Calculated properties

CaGaHSi (P3m1, trigonal), +3% (0001) biaxial strain, out-of-plane dimension fixed | MACE-MPA-0 (machine-learned potential) | E$_{strained}$ − E$_{unstrained}$ 15.10 meV atom⁻¹ | half-trace of the in-plane stress tensor (compression negative) 4.396 GPa
zincblende gallium monoarsenide, uniaxial strain ε = +1.2% along [110] | bond-order (force field) | E$_{strained}$ − E$_{unstrained}$ 1.087 meV atom⁻¹ | uniaxial stress (+ tensile, − compressive) 1.279 GPa
MgO$_2$Zn (P3m1, trigonal), uniaxial strain ε = +1.5% along [0001] | PET-OMAD-S (machine-learned potential) | E$_{strained}$ − E$_{unstrained}$ 0.929 meV atom⁻¹ | uniaxial stress (+ tensile, − compressive) 1.854 GPa
rhombohedral tetraaluminium tricarbide, under biaxial strain of -1% in the (0001) plane | GGA-PBE | E$_{strained}$ − E$_{unstrained}$ 3.167 meV atom⁻¹ | half-trace of the in-plane stress tensor (compression negative) -4.399 GPa